Calculated properties

Q: What does r²SCAN give for CsOsIrP2 in I-4m2?
A: The abs. cross section per particle volume (small sphere in water, 400–700 nm) is 12 μm²/μm³ and the abs. cross section per particle volume (small sphere in water, 700–1350 nm) is 4.0 μm²/μm³.

Q: What does r²SCAN give for AlScZn2 in Amm2?
A: The abs. cross section per particle volume (small sphere in water, 400–700 nm) is 17 μm²/μm³ and the abs. cross section per particle volume (small sphere in water, 700–1350 nm) is 4.7 μm²/μm³.